Calculated properties

gaseous TaO(OMe)3, name: trimethoxooxotantalum; binary-encounter-Bethe (BEB) theory on Hartree-Fock orbitals with an ωB97M-V threshold (remark: not checked against measurements; Hartree-Fock's electronic state may differ from DFT's); σ_max (total electron-impact ionization): 17.4 Å²; electron kinetic energy at the ionisation cross-section peak (E_peak): 88 eV